| compound | space group | case | theory | remark | result |
|---|---|---|---|---|---|
| ordered In$_{0.25}$Ga$_{0.75}$Se$_{0.875}$S$_{0.125}$ | No. 156 | chlorine substitutional on selenium (ClSe) (site 3 of 7), substituted fraction x = 1/21 | r2SCAN+D3(BJ) | doubtful | total magnetization of the cell 0.250 μB; maximum atom-resolved spin moment 0.023 μB |
| Si | No. 17 | neutral hydrogen interstitial (H$_{\mathrm{i}}$), cell size N$_{atoms}$ = 72 | r2SCAN+rVV10 | - | total magnetization of the cell 1 μB; maximum atom-resolved spin moment 0.155 μB |
| ordered Ba$_{0.75}$Ca$_{0.25}$Te | No. 65 | antimony substitutional on tellurium (SbTe) (next to 5 Ba and 1 Ca), substituted fraction x = 1/16 | DFT (PBEsol) | doubtful: the moment doesn't fit the electron count, so bands are partly filled on this k-mesh | total magnetization of the cell 0.552 μB; maximum atom-resolved spin moment 0.260 μB |
| IrNi$_{6}$Cu | No. 123 | platinum substitutional on nickel (PtNi) (next to 4 Ir and 8 Ni), substituted fraction x = 1/24 | DFT (PBEsol) | doubtful | total magnetization of the cell 12.38 μB |